r2SCAN with HSE06's shift predicts that a-Hf22.9Ge8.4Al2.4O66.3 (remark: a learned potential made the glass) has a calculated optical gap E_opt from Tauc extrapolation of 5.40 eV and a n (λ = 633 nm) of 1.975.
r2SCAN predicts that a-Al28La12O60 (remark: a learned potential made the glass) has a total dielectric constant (electronic + ionic) of 14.2.
r2SCAN predicts that CoFeSiB metallic glass (atomic ratio Co:Fe:Si:B = 67:5:12:16) (remark: a learned potential made the glass) has a mass per unit volume of 7.823 g/cm^3, an average coordination number of 12.1, an average bond distance of 2.423 angstrom and an E_form of -0.0600 eV per atom.
r2SCAN with HSE06's shift gives a-Si:H (78 at.% Si and 22 at.% H, mass density 2.319 g cm⁻³) (remark: a learned potential made the glass; this method failed a lab check: refractive index) a n (λ = 633 nm) of 4.103.
r2SCAN gives FeCoTaMo metallic glass (atomic ratio Fe:Co:Ta:Mo = 57:21:12:10) (remark: a learned potential made the glass) a mass per unit volume of 9.762 g/cm^3, an average coordination number of 12.7, an average bond distance of 2.646 angstrom and an E_form of 0.148 eV per atom.
r2SCAN predicts that a-B21.6P9.1Ca7.2O62.2 (remark: a learned potential made the glass) has a total dielectric constant (electronic + ionic) of 5.72.
r2SCAN+rVV10 gives a-GaAsSe (atomic ratio Ga:As:Se = 30:11:59) (remark: a learned potential made the glass) a mass per unit volume of 4.669 g/cm^3, a Young's modulus of 30.8 GPa, an average coordination number of 3.01, an average bond distance of 2.439 angstrom and an E_form of -0.453 eV per atom.
r2SCAN with HSE06's shift gives a-In26.1W7.1Sn2.1O64.7 (remark: a learned potential made the glass) a calculated optical gap E_opt from Tauc extrapolation of 3.16 eV and a n (λ = 633 nm) of 2.101.